Calculated properties

Nb-doped WS2 (10^19.2 cm⁻³) grown at 700 °C with an anion share of 0 / our DFT code (r²SCAN) / log10 of the hole concentration in cm⁻³: 18.61 / acceptor ionization energy: 0.110 eV / dopant chemical potential relative to saturation: -0.333 eV
Mg-doped GaSe (10^16.5 cm⁻³) grown at 900 °C with an anion share of 0 / VASP (PBEsol with hybrid band edges) (remark: an upper limit) / log10 of the hole concentration in cm⁻³: 0.0000
As-doped ZnTe (10^20.1 cm⁻³) grown at 1000 °C with an anion share of 0.2 / our DFT code (r²SCAN) / log10 of the hole concentration in cm⁻³: 20.10 / acceptor ionization energy: 0.0447 eV / log₁₀ of the charge carried by compensating defects in e per cm³: 16.05 / dopant chemical potential relative to saturation: -0.249 eV
gallium-doped germanium grown at 720 °C with a dopant concentration of 10^20.27 cm⁻³ / HSE (25% exact exchange in Si, 33% in Ge) defect energies with mass action / log10 of the hole concentration in cm⁻³: 20.27